At the r2SCAN level, ZrCrAu8 (space group P4/m) shows a lowest optical-branch frequency at the BZ center (negative for an imaginary mode) of 53.51 cm-1.
At the r2SCAN level, SnSrS2 (space group P4/mmm) shows a lowest optical-branch frequency at the BZ center (negative for an imaginary mode) of -137.5 cm-1.
At the r2SCAN level, GaMg3C (space group Pm-3m) shows a lowest optical-branch frequency at the BZ center (negative for an imaginary mode) of 135.8 cm-1, a λ of 0.418 and a conduction-electron mean free path at 300 K of 10.32 nm.
At the PBEsol level, Al2AgLiS4 (space group I-4) shows a lowest optical-branch frequency at the BZ center (negative for an imaginary mode) of 64.91 cm-1, a ⟨ε∞⟩ of 5.246, a n_avg (long-wavelength limit, mean over directions) of 2.291 and a birefringence Δn (ne − no) of -0.028.
According to PBEsol, InN (space group P-6m2) has a lowest optical-branch frequency at the BZ center (negative for an imaginary mode) of 195.3 cm-1.
According to HSE06, TaRh (space group Pmma) (on the lattice of MoRh) (remark: doubtful: differences from other cells or methods may come from unequal k-meshes, smearings or other settings) has a lowest optical-branch frequency at the BZ center (negative for an imaginary mode) of 15.24 cm-1.
At the MACE-MPA-0 (machine-learned potential) level, AlKSiO4 (space group I-4) shows a lowest optical-branch frequency at the BZ center (negative for an imaginary mode) of 75.90 cm-1.
According to PET-OMat-S (machine-learned potential), HfVC (space group Pmn21) has a lowest optical-branch frequency at the BZ center (negative for an imaginary mode) of 80.08 cm-1.
According to r2SCAN, Bi3Pd2Fe2Zr4Sb (space group C2) (using the Zr4Fe2Ni2Bi3Sb cell parameters) has a lowest optical-branch frequency at the BZ center (negative for an imaginary mode) of 83.43 cm-1.
According to PET-OMat-S (machine-learned potential), Sn4Se3Te (space group R-3m) (+0.75% biaxial strain in the (0001) plane) has a lowest optical-branch frequency at the BZ center (negative for an imaginary mode) of -42.69 cm-1.
According to r2SCAN, AlGa2N2P (space group Cm) has a lowest optical-branch frequency at the BZ center (negative for an imaginary mode) of 137.1 cm-1.
At the PBEsol level, GeO2 (space group Pna2_1) shows a lowest optical-branch frequency at the BZ center (negative for an imaginary mode) of 85.07 cm-1.
According to PBEsol, Rh4ZrMg2Ge (space group P4/mmm) has a lowest optical-branch frequency at the BZ center (negative for an imaginary mode) of 113.4 cm-1, a ρab (phonon-limited, 300 K) of 16.28 μΩ cm, a phonon contribution to the c-axis resistivity at 300 K of 13.74 μΩ cm, a λ of 0.155 and a conduction-electron mean free path at 300 K of 21.05 nm.
At the HISS level, LuPd2Ag (space group P4/mmm) shows a lowest optical-branch frequency at the BZ center (negative for an imaginary mode) of 98.56 cm-1.
At the PET-MAD-S 1.6 (machine-learned potential) level, VHfCSi (space group Pmn2_1) shows a lowest optical-branch frequency at the BZ center (negative for an imaginary mode) of 104.0 cm-1.
According to PET-OMAD-S (machine-learned potential), Ga2In2As3Sb (space group P3m1) (+0.8% uniaxial deformation along [1-100]) has a lowest optical-branch frequency at the BZ center (negative for an imaginary mode) of 28.93 cm-1.